Calculated properties

crystal & space group & system & functional & remark & result \\
\hline
Ti3P2Te3 & P-62m, #189 & - & DFT-LDA & doubtful & density of electronic states g(E) within roughly 0.2 eV on either side of the Fermi level 0.523 states/eV per atom \\
AlZrCN & P4/mmm & - & DFT (PBE) & - & density of electronic states g(E) within roughly 0.2 eV on either side of the Fermi level 0.247 states/eV per atom \\
magnesium zinc oxide (Mg2ZnO3) & P-3m1, #164 & +2% uniaxial strain along [0001] & DFT (PBEsol) & - & calculated smallest valence-to-conduction band gap at the same k-point 2.780 eV \\
In2Al4N5Sb & P3m1 & - & r2SCAN+rVV10 & - & density of electronic states g(E) within roughly 0.4 eV on either side of the Fermi level 0.104 states/eV per atom \\